Calculations on indium on the hafnium site (In_{Hf}) in ferroelectric orthorhombic hafnium oxide (spin-polarized, total moment 2 μB at charge state +1 and 1 μB at charge state 0) with HISS (remark: the same atoms are lower as another defect; such barriers missed their lab check, and real ones can be far lower) yield a classical h⁺ capture barrier (CCD curve crossing, q_initial = 0) of 0.03 eV and a nonradiative hole capture barrier in the Marcus approximation, charge state 0 before capture of 0.03 eV.

With r2SCAN, we obtain for sulfur on the oxygen site (S_{O}) in ordered Hf0.5Zr0.5O2 [Pc, monoclinic] (O position, neighbour shell 1 Hf + 2 Zr averaging 2.11 Å, spin moment 0 μB at q = 0, 1 μB at q = -1, metastable at q = 0) (remark: from an extrapolated curve; such barriers missed their lab check, and real ones can be far lower) a classical electron trapping barrier from configuration-coordinate potential energy curves, defect charge 0 before capture of 0.10 eV and a Marcus-theory energy barrier to electron capture, initial charge 0 of 0.11 eV.

Calculations on Cl on C's site next to interstitial C in 4H-SiC [P63mc] (on the hexagonal site of C, net spin 1 μB at charge 0 and 0 μB at charge -1) with HSE06 (remark: it has rearranged away from the named sites; such barriers missed their lab check, and real ones can be far lower) yield a classical electron trapping barrier from configuration-coordinate potential energy curves, defect charge 0 before capture of 0.01 eV and a Marcus-theory energy barrier to electron capture, initial charge 0 of 0.02 eV.

With HSE06, we obtain for the gallium-vacancy pair (Ga_{Zn}–V_{In}) in monoclinic IGZO (InGaZnO4) [P2/m, monoclinic] (cation-ordered structure, In site coordinated by 6 O, average distance 2.19 Å, total magnetic moment 1 μB for q = -1 and 0 μB for q = -2) (remark: such barriers missed their lab check, and real ones can be far lower) a classical electron trapping barrier from configuration-coordinate potential energy curves, defect charge -1 before capture of 0.05 eV.

With r2SCAN, we obtain for the gold-tin pair (Au_{Si}–Sn_{Si}) in silicon (Si) (spin-polarized, total moment 1 μB at charge state 0 and 0 μB at charge state -1) (remark: the carrier changes its orbital on the way; such barriers missed their lab check, and real ones can be far lower) a classical electron trapping barrier from configuration-coordinate potential energy curves, defect charge 0 before capture of 0.03 eV, a Marcus-theory energy barrier to electron capture, initial charge 0 of 0.02 eV and a nonradiative hole capture barrier in the Marcus approximation, charge state -1 before capture of 0.59 eV.

With r2SCAN, we obtain for the indium-vacancy pair (In_{Ga}–V_{Ga}) in gallium nitride (GaN) (spin-polarized, total moment 1 μB at charge state -2 and 0 μB at charge state -3) (remark: such barriers missed their lab check, and real ones can be far lower) a classical electron trapping barrier from configuration-coordinate potential energy curves, defect charge -2 before capture of 0.01 eV, a Marcus-theory energy barrier to electron capture, initial charge -2 of 0.02 eV and a nonradiative hole capture barrier in the Marcus approximation, charge state -3 before capture of 1.23 eV.

Calculations on rhodium on the gallium site (Rh_{Ga}) in beta-gallium oxide (Ga site, CN = 6 (O), d_avg = 2.00 Å, M = 2 μB (q = +2), 1 μB (q = +1)) with HISS (remark: the host also self-traps holes; such barriers missed their lab check, and real ones can be far lower) yield a classical h⁺ capture barrier (CCD curve crossing, q_initial = +1) of 0.03 eV and a nonradiative hole capture barrier in the Marcus approximation, charge state +1 before capture of 0.03 eV.

Calculations on the titanium vacancy (V_{Ti}) in rutile titanium dioxide [P4_2/mnm, tetragonal] (net magnetization 0 μB (q = -2), 1 μB (q = -3), metastable geometry for q = -3) with HISS (remark: one charge is never the lowest (negative U); depends on the cell's size; the host also self-traps holes; such barriers missed their lab check, and real ones can be far lower) yield a classical h⁺ capture barrier (CCD curve crossing, q_initial = -3) of 1.21 eV.